Computed values

crystal  symmetry  functional  result  experiment
HfO4Si  F-43m, No. 216  revPBE  calculated E_g 4.9 eV  HfO4Si (amorphous): band gap = 6.0 eV
Al2O8PTa  P2, No. 3  PBEsol  calculated direct band gap 3.506 eV  -